RbYS2 (space group P63/mmc) (+1.5% biaxial strain in the (10-10) plane) was studied in r2SCAN meta-GGA, where its calculated minimum direct energy gap equals 3.391 eV.